Crystal  Symmetry  Case  Theory  Remark  Formation energy [eV]
Ge$_{9}$Si  No. 160  $\mathrm{Va_{Ge}}^{0}$ (site 2 of 9), supercell of 30 atoms, under silicon-rich conditions  rSCAN  doubtful: it includes the strain energy of another functional's geometry  3.0